compound & symmetry & case & method & remark & result \\
\hline
Ti2CrN3 & Immm, #71 & under biaxial strain of +1.6% in the (001) plane & GGA-PBEsol & - & maximum first-shell bond length around chromium 2.122 Å; out-of-plane strain ε⊥ for the (001) orientation -1.139 % \\
CuCrO2 & C2/m & +0.5% biaxial strain in the (001) plane & GGA-PBEsol & - & maximum first-shell bond length around chromium 1.976 Å; out-of-plane strain ε⊥ for the (001) orientation -0.309 % \\
CrTiZrN3 & Imm2, #44 & under biaxial strain of +1% in the (001) plane & GGA-PBE & - & maximum first-shell bond length around chromium 2.221 Å; out-of-plane strain ε⊥ for the (001) orientation -0.712 % \\
Hf3Nb3CrN7 & Cm, #8 & under biaxial strain of +0.75% in the (010) plane & DFT-LDA & - & maximum first-shell bond length around chromium 2.269 Å; out-of-plane strain ε⊥ for the (010) orientation -0.531 % \\
CrB & Cmcm & +0.8% biaxial strain in the (001) plane & GGA-PBEsol & - & maximum first-shell bond length around chromium 2.268 Å; out-of-plane strain ε⊥ for the (001) orientation -0.446 % \\
CoCrO4 & Cmcm, #63 & - & GGA-PBE & - & maximum first-shell bond length around chromium 1.722 Å \\
WCr3O8 & Cmmm, #65 & under biaxial strain of -0.8% in the (001) plane & GGA-PBEsol & - & maximum first-shell bond length around chromium 1.975 Å; out-of-plane strain ε⊥ for the (001) orientation 0.638 % \\
LiCr3O8 & Pnnm, #58 & - & r2SCAN meta-GGA & not the ground state & maximum first-shell bond length around chromium 1.968 Å \\
MoCrO6 & Amm2, #38 & under biaxial strain of -0.75% in the (001) plane & r2SCAN meta-GGA & - & maximum first-shell bond length around chromium 1.766 Å; out-of-plane strain ε⊥ for the (001) orientation 1.048 % \\
Cr3SnO8 & C2/m, #12 & under biaxial strain of +0.75% in the (001) plane & DFT-LDA & - & maximum first-shell bond length around chromium 1.939 Å; out-of-plane strain ε⊥ for the (001) orientation -0.952 % \\
ReCrO4 & Immm & +0.75% uniaxial strain along [001] & GGA-PBE & - & maximum first-shell bond length around chromium 2.122 Å; mean transverse strain ε_trans -0.115 % \\